We ran r²SCAN on N at the Σ5 (210)[001] symmetric tilt grain boundary in fcc Rh (1.24 solute atoms per nm²) (remark: this method missed its lab check) and found that its ΔE_seg of the lowest-energy segregation site vs. the most stable bulk Rh site (negative = favourable) is -1.19 eV.